Computed values

crystal  system  functional  remark  result
amorphous In-Zn oxide (In:Zn = 1:5)  O atom (of a hydroxyl; neighbours Zn at 2.04 Å (which has 4 O), Zn at 2.13 Å (4 O), Zn at 2.17 Å (5 O); H at 0.975 Å; 0.97 Å from the defect) at interstitial H (charge +1; as a hydroxyl; nearest metals Zn at 2.4 Å, Zn at 2.4 Å, Zn at 2.5 Å, Zn at 2.8 Å and Zn at 2.8 Å)  HSE06 on r²SCAN geometries  such values missed their lab check; a learned potential made the glass  ¹⁷O quadrupolar coupling constant C_Q -5.71 MHz; electric field gradient asymmetry parameter 0.37
amorphous In-Zn mixed oxide with a molar In-to-Zn ratio of 2:1  O atom (bonded to 3 In; 3.52 Å from the defect) at interstitial H (charge -1; as H on metal; nearest metals In at 1.7 Å, Zn at 1.8 Å, In at 2.1 Å, In at 3.3 Å and In at 3.4 Å)  LAK on r²SCAN geometries  such values missed their lab check; a learned potential made the glass; usually not the lowest form at this charge  ¹⁷O quadrupolar coupling constant C_Q 4.03 MHz
amorphous In-Ga mixed oxide with a molar In-to-Ga ratio of 1:2  O atom (bonded to 1 In and 2 Ga at 1.85 to 2.10 Å), sample 6, generated by quenching, no defect introduced  LAK on r²SCAN geometries  such values missed their lab check; a learned potential made the glass  ¹⁷O quadrupolar coupling constant C_Q 3.81 MHz
amorphous Ga-Zn mixed oxide with a molar Ga-to-Zn ratio of 2:1  O atom (bonded to 3 Ga; 3.10 Å from the defect) at an O vacancy with one H 2.6 Å away (charge -1; as H on metal; the missing O was bonded to 3 Ga; the metals nearest to the vacant site are Ga at 1.4 Å, Ga at 1.6 Å, Ga at 2.2 Å, Ga at 3.4 Å and Zn at 3.4 Å)  r²SCAN  such values missed their lab check; a learned potential made the glass; metals trap two of the electrons  ¹⁷O quadrupolar coupling constant C_Q 6.03 MHz; electric field gradient asymmetry parameter 0.16
amorphous mixed oxide of indium, gallium and zinc in the atomic proportions 4:1:1  O atom (bonded to 2 In and 1 Ga; 3.15 Å from the defect) at an O vacancy (charge 0; the missing O was bonded to 2 In, 1 Ga and 1 Zn; nearest metals Zn at 1.7 Å, Ga at 2.0 Å, In at 2.4 Å, In at 2.6 Å and Ga at 3.2 Å)  LAK on r²SCAN geometries  such values missed their lab check; a learned potential made the glass  ¹⁷O quadrupolar coupling constant C_Q 5.07 MHz
amorphous In-Ga mixed oxide with a molar In-to-Ga ratio of 2:1  O atom (bonded to 3 In and 1 Ga; 3.99 Å from the defect) at an O vacancy (charge 0; the missing O was bonded to 3 In; nearest metals In at 1.7 Å, In at 2.0 Å, In at 2.2 Å, In at 3.2 Å and In at 3.3 Å)  LAK on r²SCAN geometries  such values missed their lab check; a learned potential made the glass  ¹⁷O quadrupolar coupling constant C_Q -1.91 MHz
amorphous In-Ga mixed oxide with a molar In-to-Ga ratio of 1:5  O atom (bonded to 1 In and 2 Ga; 3.32 Å from the defect) at an O vacancy (charge 0; the missing O was bonded to 2 In and 2 Ga; nearest metals Ga at 1.0 Å, Ga at 2.2 Å, In at 2.2 Å, In at 2.8 Å and Ga at 3.2 Å)  HSE06 on r²SCAN geometries  such values missed their lab check; a learned potential made the glass; the sign means little, as η is near 1  ¹⁷O quadrupolar coupling constant C_Q -3.95 MHz
amorphous In-Ga mixed oxide with a molar In-to-Ga ratio of 3:1  O atom (bonded to 4 In; 3.97 Å from the defect) at interstitial H (charge -1; as H on metal; nearest metals In at 1.8 Å, In at 2.1 Å, In at 2.3 Å, In at 2.8 Å and In at 3.5 Å)  LAK on r²SCAN geometries  such values missed their lab check; a learned potential made the glass; usually not the lowest form at this charge  ¹⁷O quadrupolar coupling constant C_Q -1.41 MHz